Computed values

Within PBE0-D3(BJ), the gas-phase reaction Co(MeCp)(chd) + H2 → CoH(chd) + MeCpH (chd: 1,3-cyclohexadiene) (remark: not checked against measurements; the products need a change of spin; oxidative addition wasn't searched) is found to have a Δ‡H (one step, 298 K, from separated reactants) of 192.5 kJ mol⁻¹ and a ΔS^‡ of the elementary step at 298 K and 1 bar, vs. separated reactants of -119 J/(mol K).
Within r2SCAN-D4//PBE0-D3(BJ), the gas-phase reaction Hf(OtBu)4 + H2O → Hf(OH)(OtBu)3 + tBuOH (remark: not checked against measurements; the saddle lies below the separated products; the reactants first form a complex; the barrier from the reactants' complex may be much higher) is found to have a Δ‡H (one step, 298 K, from separated reactants) of -20.0 kJ mol⁻¹.
Within ωB97M-V//PBE0-D3(BJ), the gas-phase reaction Ir(MeCp)(CO)2 + NH3 → Ir(NH2)(CO)2 + MeCpH (remark: not checked against measurements; the saddle lies below the separated products; the barrier from the reactants' complex may be much higher) is found to have a Δ‡H (one step, 298 K, from separated reactants) of 126.3 kJ mol⁻¹, a ΔG‡ (298 K, 1 bar), one step, relative to separated reactants of 173 kJ mol⁻¹, a ΔG‡ (500 K, 1 bar), one step, relative to separated reactants of 206 kJ mol⁻¹ and a ΔG‡ (700 K, 1 bar), one step, relative to separated reactants of 239 kJ mol⁻¹.
Within CCSD(T)//PBE0-D3(BJ), the gas-phase reaction Zr(NMe2)4 + HF → ZrF(NMe2)3 + HNMe2 (remark: not checked against measurements; the reactants first form a complex; the barrier from the reactants' complex may be much higher) is found to have a Δ‡H (one step, 298 K, from separated reactants) of -48.0 kJ mol⁻¹.
Within PBE0-D3(BJ)//ωB97X-D3(BJ), the gas-phase abstraction Ir(MeCp)(chd) + NH2 → Ir(cyclo[CH2CHCHCHCHCH])(MeCp) + NH3 (chd: 1,3-cyclohexadiene) (remark: the same calculation in ωB97M-V missed its lab check on activation energies) is found to have an activation enthalpy ΔH‡ at 298 K for the doublet pathway from isolated reactants of -1.4 kJ mol⁻¹.
Within ωB97M(2)//PBE0-D3(BJ), the gas-phase reaction SnH3(OtBu) → SnH3(OH) + Me2C=CH2 (remark: not checked against measurements) is found to have a one-step enthalpic barrier at 298 K of 244.0 kJ mol⁻¹.
the gas-phase protolysis Pt(MeCp)(CH3)3 + HN(CH3)2 → Pt(N(CH3)2)(MeCp)(CH3)2 + CH4 was studied in PBE0-D3(BJ)//ωB97X-D3(BJ) (remark: the same calculation in ωB97M-V missed its lab check on activation energies), where its activation enthalpy at 298 K relative to the separated reactants on the singlet surface equals 164.0 kJ mol⁻¹.
Within ωB97M-V//PBE0-D3(BJ), the gas-phase reaction BMe2(OtBu) → BMe2(OH) + Me2C=CH2 (remark: not checked against measurements) is found to have a one-step enthalpic barrier at 298 K of 230.3 kJ mol⁻¹, a Gibbs activation energy of the one-step reaction at 298 K and 1 bar of 223 kJ mol⁻¹, a Gibbs activation energy of the one-step reaction at 500 K and 1 bar of 220 kJ mol⁻¹ and a Gibbs activation energy of the one-step reaction at 700 K and 1 bar of 218 kJ mol⁻¹.
the gas-phase abstraction Ir(EtCp)(cod) + CH3 → Ir(cyclo[C(CHCH3)CHCHCHCH])(cod) + CH4 (cod: 1,5-cyclooctadiene) was studied in PBE0-D3(BJ)//ωB97X-D3(BJ) (remark: the same calculation in ωB97M-V missed its lab check on activation energies), where its activation enthalpy ΔH‡ at 298 K for the doublet pathway from isolated reactants equals 21.8 kJ mol⁻¹.
Within r2SCAN-D4//ωB97X-D3(BJ), the abstraction Al(CH$_{3}$)$_{2}$Cl(g) + OH(g) → Al(CH$_{2}$)(CH$_{3}$)Cl(g) + H$_{2}$O(g) (remark: the same calculation in ωB97M-V missed its lab check on activation energies; the saddle lies below the separated products) is found to have an activation enthalpy ΔH‡ at 298 K for the doublet pathway from isolated reactants of -131.2 kJ mol⁻¹.
the gas-phase reaction SnH3(iPr) → SnH2 + C3H8 was studied in ωB97M(2)//PBE0-D3(BJ) (remark: not checked against measurements), where its one-step enthalpic barrier at 298 K equals 221.9 kJ mol⁻¹.
the insertion channel of the gas-phase SiCl$_{2}$ + SiF$_{4}$ reaction leading to SiCl$_{2}$FSiF$_{3}$ was studied in ωB97M-V//ωB97X-D3(BJ) (remark: this method missed its lab check on activation energies), where its activation enthalpy at 298 K relative to the separated reactants on the singlet surface equals 74.2 kJ mol⁻¹.
Within PBE0-D3(BJ), the gas-phase reaction Sn(iPr)(NMe2)3 + HF → Sn(iPr)F(NMe2)2 + HNMe2 (remark: not checked against measurements; the reactants first form a complex; the barrier from the reactants' complex may be much higher) is found to have a Δ‡H (one step, 298 K, from separated reactants) of -66.4 kJ mol⁻¹ and a ΔS^‡ of the elementary step at 298 K and 1 bar, vs. separated reactants of -154 J/(mol K).
the insertion channel of the gas-phase SiF$_{2}$ + GeCl$_{4}$ reaction leading to GeCl$_{3}$SiClF$_{2}$ was studied in CCSD(T)//ωB97X-D3(BJ) (remark: the same calculation in ωB97M-V missed its lab check on activation energies; its basis overbinds saddles with such heavy atoms, so the barrier is probably too low), where its activation enthalpy at 298 K relative to the separated reactants on the singlet surface equals 58.8 kJ mol⁻¹.
the gas-phase reaction Hf(CH3)2Cp2 + SiH3NHSiH3 → Hf(N(SiH3)2)(CH3)Cp2 + CH4 (second reactant: a molecular model of an imide bridge; surface modeled: silicon nitride) was studied in PBE0-D3(BJ)//ωB97X-D3(BJ) (remark: not checked against measurements), where its activation enthalpy at 298 K relative to the separated reactants on the singlet surface equals 45.0 kJ mol⁻¹.
the gas-phase reaction Hf(CH3)2Cp2 + cyclo[OSiH2OSiH2OSiH2] → Hf(OSiH2OSiH2OSiH2CH3)(CH3)Cp2 (second reactant: a molecular model of a siloxane ring of three Si; surface modeled: silica) was studied in PW6B95-D3(BJ)//ωB97X-D3(BJ) (remark: not checked against measurements), where its activation enthalpy at 298 K relative to the separated reactants on the singlet surface equals 53.3 kJ mol⁻¹.
the gas-phase reaction SiH2(NHtBu)2 → SiH2(NH2)(NHtBu) + Me2C=CH2 was studied in PBE0-D3(BJ) (remark: not checked against measurements), where its one-step enthalpic barrier at 298 K equals 293.2 kJ mol⁻¹ and its entropy change from reactants to transition state at 298 K and 1 bar, one step equals -4 J/(mol K).
the gas-phase reaction B(iBu)Cl2 → BHCl2 + Me2C=CH2 was studied in ωB97M(2)//PBE0-D3(BJ) (remark: the same calculation in ωB97M-V missed its lab check), where its one-step enthalpic barrier at 298 K equals 140.3 kJ mol⁻¹.
the gas-phase reaction Si(NEt2)4 + H2O → Si(NEt2)3(OH) + HNEt2 was studied in ωB97M(2)//PBE0-D3(BJ) (remark: not checked against measurements; the barrier from the reactants' complex may be much higher), where its Δ‡H (one step, 298 K, from separated reactants) equals 115.5 kJ mol⁻¹.
Within r2SCAN-D4//PBE0-D3(BJ), the gas-phase reaction Sn(nPr)4 → SnH(nPr)3 + propene (remark: not checked against measurements) is found to have a one-step enthalpic barrier at 298 K of 277.7 kJ mol⁻¹.
Within CCSD(T)//PBE0-D3(BJ), the gas-phase reaction SnMe(NMe2)3 + H2O → Sn(NMe2)3(OH) + CH4 (remark: not checked against measurements; the barrier from the reactants' complex may be much higher) is found to have a Δ‡H (one step, 298 K, from separated reactants) of 137.0 kJ mol⁻¹.
Within PBE0-D3(BJ), the gas-phase reaction BEt3 + HF → BEt2F + C2H6 (remark: not checked against measurements; the barrier from the reactants' complex may be much higher) is found to have a Δ‡H (one step, 298 K, from separated reactants) of 66.7 kJ mol⁻¹ and a ΔS^‡ of the elementary step at 298 K and 1 bar, vs. separated reactants of -142 J/(mol K).
Within CCSD(T)//PBE0-D3(BJ), the gas-phase reaction Al(iPr)3 + HF → Al(iPr)2F + C3H8 (remark: not checked against measurements; the reactants first form a complex; the barrier from the reactants' complex may be much higher) is found to have a Δ‡H (one step, 298 K, from separated reactants) of -22.4 kJ mol⁻¹.
Within ωB97M(2)//PBE0-D3(BJ), the gas-phase reaction AsH2(tBu) + H2O → AsH(tBu)(OH) + H2 (remark: not checked against measurements; the barrier from the reactants' complex may be much higher) is found to have a Δ‡H (one step, 298 K, from separated reactants) of 232.9 kJ mol⁻¹.
the gas-phase protolysis NiCp2 + HI → NiCpI + CpH was studied in PBE0-D3(BJ)//ωB97X-D3(BJ) (remark: the same calculation in ωB97M-V missed its lab check on activation energies), where its transition-state enthalpy relative to the separated reactants at 298 K for the triplet pathway equals 50.5 kJ mol⁻¹.
Within ωB97M-V//PBE0-D3(BJ), the gas-phase reaction Ta(NEtMe)5 + HF → TaF(NEtMe)4 + HNEtMe (remark: not checked against measurements; the reactants first form a complex; the barrier from the reactants' complex may be much higher) is found to have a Δ‡H (one step, 298 K, from separated reactants) of -21.0 kJ mol⁻¹, a ΔG‡ (298 K, 1 bar), one step, relative to separated reactants of 30 kJ mol⁻¹, a ΔG‡ (500 K, 1 bar), one step, relative to separated reactants of 64 kJ mol⁻¹ and a ΔG‡ (700 K, 1 bar), one step, relative to separated reactants of 98 kJ mol⁻¹.
the gas-phase reaction BHF2 → BF + HF was studied in rev-vdW-DF2//PBE0-D3(BJ) (remark: the same calculation in ωB97M-V missed its lab check on main-group barriers), where its enthalpy barrier at 298 K for one step equals 389.1 kJ mol⁻¹.
the gas-phase reaction BiH2(NHtBu) → BiH2(NH2) + Me2C=CH2 was studied in CCSD(T)//PBE0-D3(BJ) (remark: not checked against measurements), where its one-step enthalpic barrier at 298 K equals 249.4 kJ mol⁻¹.
the gas-phase reaction SEt2 → SHEt + C2H4 was studied in ωB97M-V//PBE0-D3(BJ) (remark: not checked against measurements), where its one-step enthalpic barrier at 298 K equals 286.6 kJ mol⁻¹, its Gibbs activation energy of the one-step reaction at 298 K and 1 bar equals 283 kJ mol⁻¹, its Gibbs activation energy of the one-step reaction at 500 K and 1 bar equals 280 kJ mol⁻¹ and its Gibbs activation energy of the one-step reaction at 700 K and 1 bar equals 277 kJ mol⁻¹.
Within PBE0-D3(BJ), the gas-phase reaction cyclo[C(CH3)(SiCl3)CHCHCHCH] → cyclo[C(CH2)CHCHCHCH] + SiHCl3 (remark: the same calculation in ωB97M-V missed its lab check on main-group barriers) is found to have an enthalpy barrier at 298 K for one step of 323.2 kJ mol⁻¹ and an Eyring activation entropy at 298 K and 1 bar (single step) of -5 J/(mol K).
the gas-phase reaction Mo(MeCp)(CO)(NO) + SiH3OH → MoH(OSiH3)(MeCp)(CO)(NO) (second reactant: a molecular model of a lone silanol, in its smallest model; surface modeled: silica) was studied in PBE0-D3(BJ)//ωB97X-D3(BJ) (remark: not checked against measurements), where its activation enthalpy at 298 K relative to the separated reactants on the singlet surface equals -30.0 kJ mol⁻¹.
the gas-phase reaction Si2H6 + NH3 → SiH3(NH2) + SiH4 was studied in PBE0-D3(BJ) (remark: not checked against measurements; the barrier from the reactants' complex may be much higher), where its Δ‡H (one step, 298 K, from separated reactants) equals 147.2 kJ mol⁻¹ and its ΔS^‡ of the elementary step at 298 K and 1 bar, vs. separated reactants equals -126 J/(mol K).